Computed values

rutile stannic oxide in P42/mnm, #136, -1.5% [001] uniaxial strain by GGA-PBEsol → strain energy Es 2.607 meV per atom, axial stress under uniaxial loading (tensile positive) -4.663 GPa
HfZr2TiO8 in C222, -1% uniaxial strain along [100] by GGA-PBEsol → strain energy Es 0.543 meV per atom, axial stress under uniaxial loading (tensile positive) -1.243 GPa
SnPS3 in P21/c, #14, (001) in-plane biaxial strain of -0.75% by WC (remark: doubtful: it includes the strain energy of another functional's geometry) → strain energy Es -1.541 meV per atom
SnPtS2Se2, 2D sheet, +2% in-plane uniaxial strain perpendicular to the shortest lattice vector by MACE-MPA-0+D3(BJ) (machine-learned potential) → strain energy Es 3.159 meV per atom, uniaxial stress as force per unit width (positive for tension) 1.305 N/m